DFT results

(100) SrCuNiF6 surface in C2, 8.1 Å thick film / GGA-PBEsol / ionization energy 6.16 eV
(001) Pb4CdS5 surface in I4/m, 8.8 Å thick film / r²SCAN / ionization energy 4.80 eV
Cu2ZrS3, sheet / r2SCAN+D3(BJ) / ionization energy 5.44 eV
titanium(IV) sulfide, sheet / r²SCAN / ionization energy 6.12 eV
MgZn2P2, (11-20) film, ≈8-Å-thick layer with the outermost Zn substituted by Cd, indices in the ordered crystal's lattice basis / GGA-PBEsol / ionization energy 4.40 eV
K2PdS2 in Cmc21, (010) surface, 11.5 Å film / LDA / ionization energy 3.35 eV
Cd2HgTe3 in Cmc21, (100) surface, 13.8 Å film / HSE / ionization energy 5.61 eV
NiV2F12 in P-1, sheet, 1-layer slab / HSE / ionization energy 9.97 eV
ZrSnS3Se in Cm, sheet, 2L / r2SCAN+D3(BJ) (remark: doubtful) / ionization energy 6.62 eV
(11-20) AuGaS2 surface in R-3m, 5.4 Å thick film / optB88-vdW (remark: doubtful: the cell's symmetry or starting geometry may have kept it from a lower structure) / ionization energy 6.16 eV
SnPtS2Se2, neutral Se monovacancy (V_Se) (next to 1 Pt and 2 Sn) in a sheet, 36-site supercell / r2SCAN+D3(BJ)-ATM (remark: doubtful) / ionization energy 5.66 eV
Sr2SnO2S2 in C2/m, (010) surface, 7.6 Å film / HSE / ionization energy 5.40 eV
(110) ordered Ge0.4Si0.6 surface in C2/c, H-capped slab of thickness 14.0 Å / r²SCAN / ionization energy 4.74 eV
ordered PtS1.5Se0.5 in P2/m, sheet, 2L / optB88-vdW / ionization energy 5.66 eV
HfSn2PtSe8 in Cm, sheet, 2L / HLE17 / ionization energy 7.20 eV
(100) K2HgSeTe surface in P2_1/m, 15.9 Å thick film / GGA-PBEsol / ionization energy 3.85 eV
(10-10) ordered PbS0.5Se0.25Te0.25 surface in R-3m, 6.2 Å thick film / r²SCAN / ionization energy 4.71 eV
(100) La2Fe2O3S2 surface in I4/mmm, 3.9 Å thick film / r²SCAN / ionization energy 4.60 eV
(001) MgY2F8 surface in C2/m, 12.9 Å thick film / HISS / ionization energy 10.34 eV
FrCuO in Cmcm, (100) surface, 9.1 Å film / r2SCAN+D4 / ionization energy 2.28 eV
LaO2 in C2/m, (010) surface, 6.1 Å film / r²SCAN / ionization energy 3.61 eV
(001) Ba2TaN3 surface in C2/c, 13.2 Å thick film / rev-vdW-DF2 / ionization energy 3.70 eV
(11-20) CoOsF6 surface in R-3, 7.8 Å thick film / r²SCAN / ionization energy 6.76 eV
(11-20) ordered In0.25Al0.75P0.75Sb0.25 surface in R3m, 4.1 Å thick film / LDA / ionization energy 5.82 eV